Simulation summary

ωB97M-V//ωB97X-D3(BJ) predicts that the gas-phase ion-pair formation e⁻ + Ir(OMe)3 → Ir(OMe)2⁻ + OCH3⁺ (rearranged) + e⁻ (remark: not checked against measurements) has an Eth (thermochemical, 0 K) of 8.08 eV. r²SCAN+rVV10 predicts that wurtzite AlN with 16.7% Mg and 16.7% Hf on the cation sublattice ((0001) film at -3% biaxial strain, one quasi-random Al32Mg8Hf8N48 cell) (remark: this method missed its lab check) has a kt^2 of 7.2 %. HSE06-D3(BJ)//r²SCAN+rVV10 predicts that the reaction [C11H19O2]* + HfCl4 → Cl* + [C11H19O2]HfCl3 at a full inhibitor layer of 2,2,6,6-tetramethyl-3,5-heptanedione (enol) (bound by Hthd + OH* → C11H19O2* + H2O; 1.4 per nm²) on amorphous SiO2 with 4.1 OH per nm² (1.45 nm² cell) (remark: not checked against measurements; one patch of a glass that a learned potential made; the reference layer relaxed to a lower form; the slab has a lower form) has a reaction energy with the products still adsorbed, referenced to the separated reactants of -0.34 eV and a reaction energy to the fully separated products, referenced to the separated reactants of -0.06 eV. HISS gives a dangling bond of Ge3≡Ge• type near the Ge(001)/GeO2 interface (0.9 Å into the Ge from interface 1, total charge +1, reaction: Ge-H + H in a bond of the channel → bare Ge + H2) (remark: one path at one site in one model; an end point may not be fully relaxed; the path dips below its end; not checked against measurements) an energy of the final configuration relative to an isolated uncharged dangling bond, H2 in vacuum and a hole at the valence-band maximum of germanium of 0.32 eV. TASK on r²SCAN geometries gives rhombohedral InGaZnO4 (R3m) with W substituting for 11.1% of the In (1.4×10²¹ dopants per cm³) (crystal with Ga and Zn in separate layers, periodic array of neutral dopants, at the undoped r2SCAN lattice, site symmetry m, no spin-orbit coupling) (remark: not checked against measurements) a calculated band gap Eg of the undoped host of 2.671 eV. a collision-limit estimate on ωB97M(2)//PBE0-D3(BJ) predicts that the gas-phase reaction Ga(nacnac) → Ga + nacnac (nacnac: N,N'-dimethyl-2,4-pentanediiminato) (remark: not checked against measurements) has a log10(k∞,max/s⁻¹) at 200 °C of -25.8, a log10(k∞,max/s⁻¹) at 300 °C of -18.2 and a log10(k∞,max/s⁻¹) at 400 °C of -12.8. PBE0-D3(BJ)/SMD//B3LYP-D4 predicts that HF2⁻-mediated Ga–N bond breaking with NH4⁺ participation in the GaN model compound Ga(OH)2(H2O)-NHGa(OH)2(H2O) in water (3 further explicit waters, etchant at 1 mol/L, its parts already together, a path on which the metal first binds the new group) (remark: this method missed its lab check; includes the metal's uptake of water; the metal may hold too few waters; forms with a further bridge, which can be much lower, were left out) has a Gibbs free energy change from the separated reactants to the product complex at 25 °C of -43.3 kJ/mol. HSE06 on r²SCAN geometries gives an O atom (neighbours In at 2.07 Å (which has 4 O), In at 2.08 Å (5 O), In at 2.10 Å (6 O); 3.32 Å from the defect) at an O vacancy (charge +1; the missing O was bonded to 3 In; nearest metals In at 2.1 Å, In at 2.1 Å, In at 2.5 Å, Zn at 2.9 Å and In at 3.3 Å) in amorphous oxide with a metal composition of In:Ga:Zn = 4:2:3 (remark: a learned potential made the glass; it may ionize in a larger cell; this form is never the stable one in HSE06) a s-orbital spin population in the atom's PAW sphere of 0.008 electrons and a spin-up minus spin-down p occupancy of the atom's PAW sphere of 0.049 electrons.